Computed values

crystal & system & theory & remark & result \\
\hline
unsupported 8-cation-layer (101) slab cleaved from ferroelectric o-ZrO2 (Pca21) & polar axis c, with 2 H2O taken up on each face and 1 × (H⁺ taken off on the positive face and H⁺ added on the negative face) per 37 Å² cell & one-shot HSE06 on r2SCAN+rVV10 orbitals and geometries & not checked against measurements; sensitive to the arrangement of H; the k-mesh can miss a band edge & ionisation energy (polarization's positive face) 7.40 eV; ionisation energy (polarization's negative face) 6.39 eV; electron affinity (polarization's positive face) 1.84 eV; electron affinity (polarization's negative face) 0.83 eV; computed band gap (counting any surface states) 5.6 eV \\
a free-standing (001) film of 3 cation layers cut from polar orthorhombic (Pca21) HfO2 & polar axis c, with 1 × (OH⁻ added on the positive face and H⁺ added on the negative face) per 26 Å² cell & one-shot HSE06 on r2SCAN+rVV10 orbitals and geometries & not checked against measurements; sensitive to the arrangement of H; the k-mesh can miss a band edge & ionisation energy (polarization's positive face) 6.95 eV; ionisation energy (polarization's negative face) 7.19 eV; electron affinity (polarization's positive face) 2.03 eV; electron affinity (polarization's negative face) 2.27 eV; computed band gap (counting any surface states) 4.9 eV \\
a free-standing (010) film of 6 cation layers cut from antipolar orthorhombic (Pbca) Hf0.5Zr0.5O2 & indexed on a 10.0 × 5.2 × 5.1 Å cell, Hf and Zr in alternate planes, at +3% biaxial strain, bare & one-shot HSE06 on r2SCAN+rVV10 orbitals and geometries & not checked against measurements; it may have no barrier to the lower form; only metastable; the k-mesh can miss a band edge & ionisation energy (face with the higher vacuum level) 9.01 eV; ionisation energy (face with the lower vacuum level) 8.60 eV; electron affinity (face with the higher vacuum level) 4.02 eV; electron affinity (face with the lower vacuum level) 3.61 eV; computed band gap (counting any surface states) 5.0 eV \\